| compound | system | theory | remark | segregation energy from the film's middle (negative if favorable) [eV per Dy] |
|---|---|---|---|---|
| unsupported 6-cation-layer HfO2 (101) slab cleaved from the tetragonal P42/nmc phase | indexed on a 3.6 × 3.6 × 5.2 Å cell, bare, doped with 2 Dy for Hf and 1 O vacancy per 45 Å² cell, dopants in the second cation layer | one-shot HSE06 on r2SCAN+rVV10 orbitals and geometries | the same calculation in r2SCAN+rVV10 missed its lab check; the doped film is only metastable; the doped film is only metastable with the dopants in the middle | -0.504 |